First-principles data

iridium monosilicide in Pnma, No. 62, isolated [010] wire in vacuum, 1.05 nm in diameter,, wire stoichiometry Ir10Si10, 20 atoms in the 1D unit cell by PBEsol on rescaled r2SCAN geometries (remark: not checked against measurements) → energy per atom relative to the bulk crystal at 0 K 0.913 eV/atom, energy relative to bulk, normalised to the nominal surface area (T = 0 K) 2.73 J/m²
Al2Sc in Fd-3m, No. 227, freestanding 0.62 nm thick membrane with (110) surface orientation, made, 5-layer slab, Al-terminated on both sides by PBEsol on rescaled r2SCAN geometries (remark: not checked against measurements) → formation energy per atom relative to the bulk compound at 0 K (chemical potential of excess atoms taken from aluminum metal) 0.521 eV/atom, excess energy per unit nominal surface area at 0 K with metallic aluminum as the reference for surplus atoms 1.46 J/m²
niobium disilicide in P6222, No. 180, freestanding 1.13 nm thick membrane with (10-11) surface orientation, made, atomic layers: 29, termination: Si on both faces, as-cut spacing to next Si layer: 0.67 Å by PBEsol on rescaled r2SCAN geometries (remark: not checked against measurements; partly reconstructed from the ideal cut) → per-atom excess energy E_exc vs. bulk (0 K, extra atoms vs. diamond Si) 0.356 eV/atom, excess energy per unit nominal surface area at 0 K with diamond-structure silicon as the reference for surplus atoms 2.22 J/m²
ditantalum nitride in P-3m1, No. 164, freestanding 3.92 nm thick membrane with (0001) surface orientation, made, atomic layers: 24, termination: Ta on N (both surfaces), as-cut outer layer spacing: 1.26 Å by r2SCAN (remark: not checked against measurements) → energy per atom relative to the bulk crystal at 0 K 0.132 eV/atom, energy relative to bulk, normalised to the nominal surface area (T = 0 K) 3.09 J/m²
Pd2Al3 in P-3m1, No. 164, freestanding 1.9 nm thick membrane with (10-10) surface orientation, made, 16-layer slab, Al-terminated on both sides by r2SCAN (remark: not checked against measurements) → formation energy per atom relative to the bulk compound at 0 K (chemical potential of excess atoms taken from aluminum metal) 0.152 eV/atom, excess energy per unit nominal surface area at 0 K with metallic aluminum as the reference for surplus atoms 1.45 J/m²
Ru2Al3 in I4/mmm, free-standing 1.09 nm thick (110) film, 5 atomic layers by r2SCAN (remark: not checked against measurements) → energy per atom relative to the bulk crystal at 0 K 0.344 eV/atom, energy relative to bulk, normalised to the nominal surface area (T = 0 K) 2.22 J/m²
Cu2Al3 in P-3m1, No. 164, freestanding 0.82 nm thick membrane with (11-20) surface orientation, made, thickness of 4 atomic planes by RPBE on rescaled r2SCAN geometries (remark: not checked against measurements) → energy per atom relative to the bulk crystal at 0 K 0.192 eV/atom, energy relative to bulk, normalised to the nominal surface area (T = 0 K) 0.83 J/m²
Re in P63/mmc, free-standing 0.45 nm thick (0001) film, 2 atomic layers by PBEsol on rescaled r2SCAN geometries (remark: not checked against measurements) → energy per atom relative to the bulk crystal at 0 K 1.195 eV/atom, energy relative to bulk, normalised to the nominal surface area (T = 0 K) 2.92 J/m²
HfN in Fm-3m, free-standing 1.28 nm diameter [110] nanowire, 36 atoms per repeat, as Hf18N18 by r2SCAN (remark: not checked against measurements; magnetic here, unlike the bulk, perhaps spuriously) → energy per atom relative to the bulk crystal at 0 K 0.546 eV/atom, energy relative to bulk, normalised to the nominal surface area (T = 0 K) 2.45 J/m²
Al3Hf in I4/mmm, No. 139, isolated [110] wire in vacuum, 0.79 nm in diameter,, Al3Ti-type (D022), 16 atoms per axial period, composition Al12Hf4 by PBEsol on rescaled r2SCAN geometries (remark: not checked against measurements; run without spin, though it may be magnetic) → energy per atom relative to the bulk crystal at 0 K 1.009 eV/atom, energy relative to bulk, normalised to the nominal surface area (T = 0 K) 1.88 J/m²
titanium trialuminide in I4/mmm, No. 139, freestanding 2.97 nm thick membrane with (112) surface orientation, made, Al3Ti-type (D0₂₂), slab of 13 atomic layers by r2SCAN (remark: not checked against measurements; magnetic here, unlike the bulk, perhaps spuriously) → energy per atom relative to the bulk crystal at 0 K 0.107 eV/atom, energy relative to bulk, normalised to the nominal surface area (T = 0 K) 1.62 J/m²
purple plague in Fm-3m, No. 225, isolated [110] wire in vacuum, 0.57 nm in diameter,, wire stoichiometry Al4Au2, 6 atoms in the 1D unit cell by PBEsol on rescaled r2SCAN geometries (remark: not checked against measurements; partly reconstructed from the ideal cut; run without spin, though it may be magnetic) → energy per atom relative to the bulk crystal at 0 K 1.164 eV/atom, energy relative to bulk, normalised to the nominal surface area (T = 0 K) 1.47 J/m²
triniobium aluminide in Pm-3n, No. 223, freestanding 0.49 nm thick membrane with (111) surface orientation, made, 7-layer slab, Al-terminated on both sides by PBEsol on rescaled r2SCAN geometries (remark: not checked against measurements) → formation energy per atom relative to the bulk compound at 0 K (chemical potential of excess atoms taken from aluminum metal) 0.969 eV/atom, excess energy per unit nominal surface area at 0 K with metallic aluminum as the reference for surplus atoms 2.19 J/m²
VSi2 in P6222, free-standing 0.82 nm diameter [0001] nanowire, 27 atoms per repeat, as V9Si18 by PBEsol on rescaled r2SCAN geometries (remark: not checked against measurements) → energy per atom relative to the bulk crystal at 0 K 0.937 eV/atom, energy relative to bulk, normalised to the nominal surface area (T = 0 K) 2.48 J/m²
Ru2Si in Pnma, No. 62, isolated [010] wire in vacuum, 0.61 nm in diameter,, wire stoichiometry Ru6Si3, 9 atoms in the 1D unit cell by PBEsol on rescaled r2SCAN geometries (remark: not checked against measurements) → energy per atom relative to the bulk crystal at 0 K 1.586 eV/atom, energy relative to bulk, normalised to the nominal surface area (T = 0 K) 3.00 J/m²
diplatinum silicide in I4/mmm, No. 139, isolated [100] wire in vacuum, 1.09 nm in diameter,, wire stoichiometry Pt16Si8, 24 atoms in the 1D unit cell by PBEsol on rescaled r2SCAN geometries (remark: not checked against measurements) → energy per atom relative to the bulk crystal at 0 K 0.641 eV/atom, energy relative to bulk, normalised to the nominal surface area (T = 0 K) 1.83 J/m²
platinum dialuminide in Fm-3m, No. 225, isolated [110] wire in vacuum, 1.14 nm in diameter,, wire stoichiometry Al16Pt9, 25 atoms in the 1D unit cell by PBEsol on rescaled r2SCAN geometries (remark: not checked against measurements) → formation energy per atom relative to the bulk compound at 0 K (chemical potential of excess atoms taken from platinum metal) 0.509 eV/atom, excess energy per unit nominal surface area at 0 K with metallic platinum as the reference for surplus atoms 1.36 J/m²
ScAl in Pm-3m, No. 221, freestanding 1.43 nm thick membrane with (110) surface orientation, made, thickness of 6 atomic planes by r2SCAN (remark: not checked against measurements) → energy per atom relative to the bulk crystal at 0 K 0.226 eV/atom, energy relative to bulk, normalised to the nominal surface area (T = 0 K) 1.35 J/m²
Ni2Al3 in P-3m1, No. 164, freestanding 0.2 nm thick membrane with (11-20) surface orientation, made, 1-atom-thick layer by RPBE on rescaled r2SCAN geometries (remark: not checked against measurements) → energy per atom relative to the bulk crystal at 0 K 1.254 eV/atom, energy relative to bulk, normalised to the nominal surface area (T = 0 K) 1.44 J/m²
rhodium in Fm-3m, No. 225, freestanding 3.95 nm thick membrane with (111) surface orientation, made, thickness of 18 atomic planes by r2SCAN (remark: not checked against measurements; magnetic here, unlike the bulk, perhaps spuriously) → energy per atom relative to the bulk crystal at 0 K 0.096 eV/atom, energy relative to bulk, normalised to the nominal surface area (T = 0 K) 2.22 J/m²
Al3Zr in I4/mmm, free-standing 0.94 nm diameter [100] nanowire, D023 structure, 16 atoms per repeat, as Al12Zr4 by r2SCAN (remark: not checked against measurements; magnetic here, unlike the bulk, perhaps spuriously) → energy per atom relative to the bulk crystal at 0 K 0.916 eV/atom, energy relative to bulk, normalised to the nominal surface area (T = 0 K) 2.00 J/m²
niobium in Im-3m, No. 229, isolated [100] wire in vacuum, 0.46 nm in diameter,, 3 atoms per unit cell by RPBE on rescaled r2SCAN geometries (remark: not checked against measurements) → energy per atom relative to the bulk crystal at 0 K 2.230 eV/atom, energy relative to bulk, normalised to the nominal surface area (T = 0 K) 2.21 J/m²
OsAl in Pm-3m, No. 221, freestanding 0.43 nm thick membrane with (111) surface orientation, made, 5-layer slab, Al-terminated on both sides by RPBE on rescaled r2SCAN geometries (remark: not checked against measurements) → formation energy per atom relative to the bulk compound at 0 K (chemical potential of excess atoms taken from aluminum metal) 0.763 eV/atom, excess energy per unit nominal surface area at 0 K with metallic aluminum as the reference for surplus atoms 1.92 J/m²
Co in Fm-3m, free-standing 1.84 nm thick (110) film, 15 atomic layers by r2SCAN on rescaled PBEsol geometries (remark: not checked against measurements) → energy per atom relative to the bulk crystal at 0 K 0.197 eV/atom, energy relative to bulk, normalised to the nominal surface area (T = 0 K) 2.71 J/m²
Ti in P63/mmc, free-standing 0.61 nm diameter [2-1-10] nanowire, 5 atoms per repeat by r2SCAN (remark: not checked against measurements; partly reconstructed from the ideal cut; magnetic here, unlike the bulk, perhaps spuriously) → energy per atom relative to the bulk crystal at 0 K 1.520 eV/atom, energy relative to bulk, normalised to the nominal surface area (T = 0 K) 2.15 J/m²
tantalum disilicide in P6222, No. 180, isolated [2-1-10] wire in vacuum, 0.59 nm in diameter,, wire stoichiometry Ta3Si6, 9 atoms in the 1D unit cell by RPBE on rescaled r2SCAN geometries (remark: not checked against measurements; partly reconstructed from the ideal cut) → energy per atom relative to the bulk crystal at 0 K 1.160 eV/atom, energy relative to bulk, normalised to the nominal surface area (T = 0 K) 1.86 J/m²
palladium monosilicide in Pnma, No. 62, freestanding 1.38 nm thick membrane with (010) surface orientation, made, thickness of 8 atomic planes by r2SCAN (remark: not checked against measurements) → energy per atom relative to the bulk crystal at 0 K 0.192 eV/atom, energy relative to bulk, normalised to the nominal surface area (T = 0 K) 1.44 J/m²